Al on Zr's site in amorphous Ru50Zr50, mean over sites / r²SCAN (remark: a learned potential made the glass) / Bader charge of Al 1.24 e / volume enclosed by the zero-flux surfaces around Al 10.2 Å^3 / Al magnetic moment 0.0 μB / shortest Al–X distance (X = any atom) 2.60 Å
OH on bare θ-TaN(0001) with an Ta outermost layer, coverage 1.12 × 10¹⁴ cm⁻², molecular state / RPBE (remark: the surface is metastable, as it has a lower form; at best metastable, as a reacted form is lower in r2SCAN+rVV10) / shortest bond from adsorbate O to surface Ta 2.20 Å
pristine Mo(110), C atom (bonded to 2 H, O and C) of intact adsorbed SiMe3(OEt), surface concentration Γ = 0.89 nm⁻² / RPBE ΔSCF on r2SCAN+rVV10 geometries (remark: its lab check passed, but had no case like this) / C 1s core-level binding energy (CLBE, Fermi-level reference, aligned to one measured peak) 286.52 eV
C₂H₄ on clean α-Al₂O₃(0001), coverage 0.73 × 10¹⁴ cm⁻², molecular state / ωB97M-V//r2SCAN+rVV10 / adsorption energy (negative if bound) -0.89 eV
reaction Ir(cyclo[CCH2CH2CHCHCH2CH2CH])(MeCp)* → Ir(MeCp)* + cyclo[CCH2CH2CHCHCH2CH2CH]* on Ir(111) precovered with 5.0 O per nm², A = 1.61 nm² / optB88-vdW//rev-vdW-DF2 (remark: this method puts whole depositions too far uphill) / ΔE_rxn (species adsorbed separately) -0.24 eV
Ti(NH₂)F₃(a) → TiF₃(a) + NH₂(a), TiN(100), N/Ti termination / harmonic transition-state theory on rev-vdW-DF2 (remark: this method missed its lab check on barriers) / log10 of the forward rate constant in s⁻¹ at 200 °C -6.3 / log10 of the forward rate constant in s⁻¹ at 300 °C -2.8 / log10 of the forward rate constant in s⁻¹ at 400 °C -0.3 / log10 of the reverse rate constant in s⁻¹ at 300 °C, per site at unit coverages 11.1
amorphous InGaZnO4 (cooled at 270 K/ps), O atom (bonded to 1 In, 2 Ga and 1 Zn; 2.85 Å from the defect) at interstitial H (charge -1; as a hydroxyl; nearest metals Ga at 2.5 Å, Zn at 2.6 Å, Ga at 2.6 Å, In at 2.8 Å and Ga at 3.0 Å) / r²SCAN (remark: such values missed their lab check; a learned potential made the glass; metals trap two of the electrons, and in HSE06 such forms are almost never as stable as charge +1; includes a lasting rearrangement of the glass) / ¹⁷O NMR quadrupolar coupling parameter C_Q 3.35 MHz / asymmetry parameter of the nuclear quadrupole interaction 0.15
bare Cu(111) surface, reaction HfCp(NMe2)3 → C11H22HfN3* + H* (by C-H scission; HfCp(NMe2)3 = (cyclopentadienyl)tris(dimethylamido)hafnium) at a full inhibitor layer of aniline (bound by aniline → C6H6N* + ½ H2; 5.4 per nm²), less one molecule per cell,, supercell area 1.48 nm², p_gas = 10 Pa / transition-state theory on rev-vdW-DF2//r2SCAN+rVV10 (remark: not checked against measurements; an unconfirmed saddle; with estimated vibrations) / Arrhenius parameter Ea for the rate constant from the adsorbed state at 250 °C 2.35 eV / decadic logarithm of the rate coefficient in s⁻¹ for reaction out of the adsorbed state at 250 °C -9.9 / log10 of the reactive sticking coefficient at 250 °C -24.8
Ru(acac)3* decomposition to Ru(acac)2* and acac* over Ru(0001), acac: acetylacetonate / harmonic transition-state theory on optB88-vdW//rev-vdW-DF2 (remark: the same calculation in rev-vdW-DF2 missed its lab check on barriers; an adsorbed state has a lower form, perhaps behind a barrier; DFT didn't follow the whole path) / log10 of the forward rate constant in s⁻¹ at 200 °C 9.9 / log10 of the forward rate constant in s⁻¹ at 300 °C 10.4 / log10 of the forward rate constant in s⁻¹ at 400 °C 10.7
aqueous [Mn(C2H7NO)(H2O)4]²⁺, octahedral, sextet, ligand bound by 1 alcohol OH and 1 amine N, protonated at coordinated alcohol O; ligand, in any protonation state: ethanolamine / ωB97M-V/SMD//B3LYP-D4 with 12 explicit outer waters (remark: a structure keeps a stray imaginary mode) / total IAO charge on the outer water molecules 0.43 e
a-In–Ga–Zn–O with cation ratio In:Ga:Zn = 1:1:2, O atom (neighbours Ga at 1.88 Å (which has 4 O), Zn at 2.00 Å (4 O), In at 2.10 Å (4 O), Zn at 2.21 Å (5 O); 3.78 Å from the defect) at an O vacancy (charge +1; the missing O was bonded to 2 In and 2 Zn; nearest metals In at 2.0 Å, Zn at 2.0 Å, In at 2.5 Å, Zn at 2.6 Å and Zn at 3.5 Å) / HSE06 on r2SCAN geometries (remark: a learned potential made the glass; this form is never the stable one in HSE06) / s contribution to the local spin moment in the PAW sphere 0.004 electrons / α minus β p-electron population in the atom's PAW sphere 0.041 electrons
Si(100)-(2×1):Cl with Cl–Si–Si–Cl dimers, reacted AlMe2Cl (split into CH3AlCl2 (with Cl from the slab, with no bond to the surface) and CH3 (on Si)), surface concentration Γ = 0.85 nm⁻² / r2SCAN on r2SCAN+rVV10 geometries (remark: other products may be lower) / adsorption-induced vacuum level shift ΔE_vac (relative to the surface without adsorbate) 0.05 eV
HfO₂:Al (Pca2₁, 6.25% cation-site substitution, 1.56% of O sites vacant for charge balance), film orientation (111), biaxial strain -2%, alloy model: one Hf₃₀Al₂O₆₃ SQS, domain state: single, tensor axes: 1 = long axis, 3 = P direction from the fluorite reference / GGA-PBEsol (remark: not checked against measurements; the polar phase is strongly distorted) / elastic stiffness coefficient c11 (Voigt notation) 334 GPa / elastic stiffness coefficient c22 (Voigt notation) 406 GPa / elastic stiffness coefficient c33 (Voigt notation) 414 GPa / elastic stiffness coefficient c23 (Voigt notation) 141 GPa / elastic stiffness coefficient c13 (Voigt notation) 123 GPa / elastic stiffness coefficient c12 (Voigt notation) 141 GPa
gaseous MgC11H21NO3 in the saturated vapor over solid Mg2(dmamp)2(acac)2, molecular crystal, SG P-1, 1 f.u./primitive cell / r2SCAN+rVV10//rev-vdW-DF2 (remark: the same calculation in rev-vdW-DF2 missed its lab check on differences between like compounds; melting and decomposition are ignored) / mole fraction at T(P_vap = 1 Torr) 8.6e-08
step in which adsorbed Al(CH₃)₂Cl and adsorbed CuI react to give adsorbed Al(CH₃)₂ClI and adsorbed Cu on Al-terminated θ-CuAl₂(001) / harmonic transition-state theory on rev-vdW-DF2 (remark: this method missed its lab check on barriers; only an estimate, as no saddle converged) / log10(kf/s⁻¹) at 200 °C, per site at unit coverages 4.3 / log10(kf/s⁻¹) at 300 °C, per site at unit coverages 5.5 / log10(kf/s⁻¹) at 400 °C, per site at unit coverages 6.4
Mo((CH3)3CN)2(N(CH3)2) adsorbed on Mo/N-terminated β-Mo2N(001) / rev-vdW-DF2 (remark: the program warned about an electronic state) / adsorbate net charge from Bader charge analysis -0.97 e / ΔΦ upon adsorption (1 adsorbate per 1.62 nm²) -0.93 eV / highest harmonic wavenumber of the adsorbate 3028 1/cm
Si dangling bond back-bonded to three Si atoms near the Si₂N₂O/Si(001) interface, 1.0 Å into the Si from interface 2, total charge 0, reaction: Si-H → bare Si + H on a nearby anion / RPBE (remark: one path at one site in one model; the same calculation in HSE06 missed its lab check) / forward energy barrier 2.47 eV / ETS − EFS 1.31 eV / energy difference between final and initial states, E_f − Ei 1.16 eV
CsCl-type OsAl(110) roughened by a half-monolayer strip of its own atoms between two straight steps, step-to-step spacing L ≈ 12.7 Å, 76 Å² periodic surface cell / PBEsol + SOC + Boltzmann transport (remark: the same calculation in r2SCAN missed its lab check on pure metals; the bare face reconstructs in a wider cell) / surface diffuseness 1 − p (0 = fully specular) 0.602 / current-direction-averaged slope of film resistivity versus inverse thickness per surface, thick-film limit 7.00 μΩ cm nm / product of film thickness and extra resistivity from each surface of a thick film, in the [001] direction along the step edges 2.61 μΩ cm nm / product of film thickness and extra resistivity from each surface of a thick film, in the [1-10] direction across the step edges 11.31 μΩ cm nm
the reaction NbBr5(g) + 13/8 Si2H6(g) → NbSi2(s) + 5/4 SiBr4(g) + 39/8 H2(g) / ωB97M-V with measured sublimation enthalpies and rev-vdW-DF2's formation energy of the solid (remark: this method missed its lab check) / ΔH(298 K) of reaction -3.82 eV
oxidative addition Ru(tmm)(CO)₂(g) + NH₃(g) → RuH(NH₂)(tmm)(CO)₂(g), tmm: trimethylenemethane / ωB97X-D3(BJ) (remark: a species has a lower, rearranged form) / nitrogen–hydrogen distance across the broken bond in the product 2.27 Å / Mayer bond order between the formerly bonded N and H atoms in the product 0.08 / product Ru-N bond length (bond formed by the reaction) 2.11 Å / BO_Mayer(Ru–N) of the new bond in the product 0.82 / product Ru-H bond length (bond formed by the reaction) 1.61 Å / BO_Mayer(Ru–H) of the new bond in the product 0.67
wurtzite ZnO [P6₃mc], O-site F next to the Zn vacancy, charge 0, spin 1/2, about C1 symmetry, nucleus: O with 3 Zn at 2.00 to 2.01 Å, with the most spin / PBEsol on HSE06 geometries / isotropic ¹⁷O HFCC -16.3 MHz / A_dip(¹⁷O) (A∥ = A_iso + 2A_dip) -55.8 MHz / ¹⁷O CQ -2.77 MHz / Voronoi spin population of the atom 0.390 electrons
wurtzite AlN [P6₃mc], interstitial Ta / DD-RSH-CAM (remark: the guest may have taken a host atom's site) / d_min(Ta–N), q = +4 1.96 Å
amorphous ternary oxide containing indium and gallium in a mole ratio of 3 to 1, In atom (bonded to 5 O; to 6 O without the defect; 3.58 Å from the defect) at an O vacancy (charge +2; the missing O was bonded to 2 In and 1 Ga; nearest metals In at 2.4 Å, In at 2.5 Å, Ga at 3.0 Å, In at 3.2 Å and Ga at 3.4 Å) / HSE06 on r2SCAN geometries (remark: such values missed their lab check, which had only other elements; a learned potential made the glass) / ¹¹⁵In nuclear quadrupole coupling constant (C_Q) 231 MHz
a-In–Ga–Zn–O with cation ratio In:Ga:Zn = 2:1:2, O atom (bonded to 2 Ga and 2 Zn; 3.40 Å from the defect) at interstitial H (charge -1; as H on metal; nearest metals Zn at 1.8 Å, In at 1.8 Å, Zn at 3.0 Å, Ga at 3.0 Å and In at 3.0 Å) / HSE06 on r2SCAN geometries (remark: such values missed their lab check; a learned potential made the glass; usually not the lowest form at this charge; includes a lasting rearrangement of the glass) / ¹⁷O NMR quadrupolar coupling parameter C_Q -3.22 MHz
the aqueous cleavage of the Si-O bond of Si(C3H7)(OH)2-OSiH3 (a cluster model of a low-k film or a silane's monolayer) by HF2⁻, 3 further explicit waters, etchant at 1 mol/L, associative path / ωB97M-V/SMD//B3LYP-D4 (remark: this method missed its lab check; a lower path may exist) / ΔG‡ component at 25 °C from the electronic energy in vacuum -109.5 kJ/mol / continuum solvation contribution to ΔG‡ at 25 °C 94.2 kJ/mol / ZPE correction to the activation free energy at 25 °C 16.9 kJ/mol / thermal enthalpy component of the free energy barrier at 25 °C -4.7 kJ/mol / −TΔS contribution to ΔG‡ at 25 °C 65.2 kJ/mol
orthorhombic Ni1 Si1 [Pnma], MnP-type phase, cell edges b < a < c, stretched along [011] with zero transverse and shear stresses / r²SCAN (remark: the structure may change to another form before the highest stress) / transverse strain perpendicular to the loading direction and to [100] at 15% tensile strain -3.5 % / transverse strain perpendicular to the loading direction and to [100] at 17.5% tensile strain -3.6 % / transverse strain perpendicular to the loading direction and to [100] at 18.8% tensile strain -3.8 % / transverse strain perpendicular to the loading direction and to [100] at 19.4% tensile strain -3.9 %
orthorhombic Cu4 Ge4 Y3 [Immm], r2SCAN-optimized geometry with lattice parameters a < b < c / LAK / ballistic conductance per unit area across the (001) plane 0.185 ×10¹⁵ S/m² / ballistic conductance per unit area across the (100) plane 0.287 ×10¹⁵ S/m² / ballistic conductance per unit area across the (010) plane 0.218 ×10¹⁵ S/m² / ballistic conductance per unit area across the (110) plane 0.286 ×10¹⁵ S/m² / ballistic conductance per unit area across the (101) plane 0.285 ×10¹⁵ S/m² / ballistic conductance per unit area across the (011) plane 0.222 ×10¹⁵ S/m²
Sn at the Σ11 (113)[1-10] symmetric tilt grain boundary in fcc Rh, one solute atom per 0.84 nm² / r²SCAN (remark: not checked against measurements) / surface segregation energy from a substitutional site in bulk Rh, solute left at its as-cleaved site (negative if bound) -1.62 eV
the aqueous equilibrium [SiF2(OH)2] + HF ⇌ [SiF3(OH)(H2O)] / PBE0-D3(BJ)/SMD//B3LYP-D4 with no outer waters (remark: not checked against measurements, and ωB97M-V/SMD's mean absolute error on binding constants is 8.1 log units) / log K value for the reaction at 25 °C 0.6
tetragonal Cu2 Sc1 [I4/mmm], r2SCAN-relaxed structure / r2SCAN + Boltzmann transport with a constant relaxation time (remark: this method missed its lab check on Hall coefficients for a constant mean free path) / low-field Hall coefficient R0 for H ∥ a at T = 295 K -2.58 ×10⁻¹⁰ m³/C / ordinary part of the weak-field Hall coefficient at 295 K for H//c (RH < 0 if electron-like) 1.29 ×10⁻¹⁰ m³/C / ordinary ⟨RH⟩ (295 K, B → 0, orientation average) -1.29 ×10⁻¹⁰ m³/C
amorphous ternary oxide containing gallium and zinc in a mole ratio of 1 to 5, O atom (neighbours Zn at 1.87 Å (which has 4 O), Zn at 1.88 Å (3 O), Zn at 1.94 Å (4 O); 2.78 Å from the defect) at interstitial H (charge -1; as H on metal; nearest metals Zn at 1.6 Å, Zn at 1.8 Å, Zn at 1.9 Å, Zn at 3.3 Å and Zn at 3.4 Å) / r²SCAN (remark: not checked against measurements; a learned potential made the glass; usually not the lowest form at this charge; without the cell's charged background, about 0.2 eV higher per unit of positive charge; with the core hole its sign may differ) / O 1s XPS binding energy shift (initial-state approximation) referenced to the mean of all O sites in the defect-free film -0.50 eV / O 1s binding energy shift without final-state effects, relative to the same atom in the absence of the defect -0.97 eV
aniline adsorbed on W(110), with half a layer of O in threefold hollows (2×1), coverage 0.88 × 10¹⁴ cm⁻², molecular state / vdW-DF2 / shortest bond from adsorbate N to surface W 2.48 Å